Calculations on the reaction O-[C3H9Si]* + HfI4 → O-HfI3* + [C3H9Si]I at a full inhibitor layer of (dimethylamino)trimethylsilane (bound by SiMe3(NMe2) + H* → SiC3H9* + C2H7N; 2.5 per nm²) on OH-terminated amorphous HfO2 (6.7 OH nm⁻²) (1.19 nm² cell) with HSE06-D3(BJ)//r2SCAN+rVV10 (remark: not checked against measurements; one patch of a glass that a learned potential made) yield a reaction energy (from the separated reactants to the separated products) of -0.52 eV. With r2SCAN+rVV10, we obtain for an adatom of Cl on free-standing monolayer GeS (puckered) (remark: such values missed their lab check) a transition level above valence band (+1/-1) of 0.76 eV, a transition level below conduction band (+1/-1) of 1.22 eV and a transition level relative to the vacuum level (+1/-1) of -4.57 eV. Calculations on a complex of Ag at the Zn position and S at the O position in zinc(II) oxide (charge +3, atom: S with 2 O at 1.62 Å, 1 Ag at 2.32 Å and 1 Zn at 2.71 Å, part of the defect) with r2SCAN ΔSCF (remark: such values missed their lab check, which had only other elements) yield a core-level S 2p binding-energy shift (relative to S on O's site at charge 0) of 5.27 eV, an initial-state part of the S 2p shift (relative to S on O's site at charge 0) of 5.27 eV and a final-state (screening) part of the S 2p shift (relative to S on O's site at charge 0) of 0.00 eV. With r2SCAN+rVV10, we obtain for Mo(NMe2)4 adsorbed on bare α-MoO3(010) (coverage 0.77 per nm², intact) (remark: not checked against measurements; electrons probably enter the slab's conduction band, so it's sensitive to the cell and method) an adsorption energy (negative if bound) of -2.83 eV. With PBE0-D3(BJ)//ωB97X-D3(BJ), we obtain for dissociative electron attachment to gas-phase RuHF2 yielding RuF2⁻ + H (remark: not checked against measurements) a thermochemical threshold energy at 0 K of 0.45 eV. Calculations on the first transition state in the aqueous cleavage of the Si-Si bond of SiH(SiH3)2-SiH3 (a cluster model of silicon) by HF with acetic acid (3 further explicit waters, etchant at 1 mol/L, its parts already together, associative path; at this point: Si-F forms and 3 H transfers) with B3LYP-D4/C-PCM yield a Si-Si distance (bond to the leaving group) of 2.409 Å, a magnitude of the imaginary frequency of 100 cm-1, a Si-F distance (forming bond) of 2.220 Å and an angle between the forming bond and the bond to the leaving group of 177 degrees. Calculations on the recoil ejection of OH from the surface of hydroxylated monoclinic ZrO2(-111), with 4.5 bridging OH per nm² (kick along the outward normal to the group OH as a whole, which has 2 O-Zr bonds to the surface and whose O lies 0.39 Å below the highest atom, 1.33 nm² cell at 0 K) with RPBE on r2SCAN geometries (remark: not checked against measurements) yield a frozen-atom removal energy (to take neutral OH far away with every atom frozen) of 5.10 eV. Calculations on one H substituting for O in amorphous In-Ga-Zn oxide (In:Ga:Zn = 1:4:1) with DFT (r2SCAN) (remark: a learned potential made the glass; not checked against measurements; leaves out levels buried in the valence band; some of its traps are shallow in r2SCAN, and may ionise in a larger cell) yield a standard deviation over sites of the filled Kohn-Sham defect level (charge -1) of 0.39 eV.